Simulation summary

CuMnSb in I-4m2, tin at the antimony position (Sn(Sb)), 1 in 8 by DFT (PBEsol) → energy of substitution -0.06 eV
HfTaC2 in P4/mmm by DFT-LDA → density of states N(E) averaged over approximately EF ± 0.4 eV 0.244 states/eV per atom
L10 PdNi in P4/mmm by r2SCAN meta-GGA → density of states N(E) averaged over approximately EF ± 0.2 eV 1.241 states/eV per atom, average vF 3.246 10⁵ m/s, spin polarisation in the vicinity of the Fermi level -78.45 %, maximum spin magnetic moment on a single atom 0.951 μ_B
hcp Ni in P63/mmc, (0001) surface, 14.1 Å film by DFT (PBE) → net magnetic moment μ 0.63 μ_B/atom
TiMo in Cmmm, (010) facet, 4.6 Å film by PET-OMat-S (machine-learned potential) → surface energy γ 2.04 J m-2
CrFeO3 in R-3, neutral iron vacancy (V(Fe)), 40-atom cell, from the pure elements by DFT (PBEsol) → formation energy 1.62 eV
β-molybdenum disilicide in P6222, (0001) facet, 4.4 Å film by DFT (PBE) → E_vac − EF 4.18 eV; vs measured: MoSi2 (I4/mmm): work function 4.73 eV
α-silicon nitride by r2SCAN meta-GGA (remark: doubtful: it includes the strain energy of another functional's geometry) → formation enthalpy -1.33 eV per atom; vs measured: formation enthalpy -828.9 kJ/mol (α)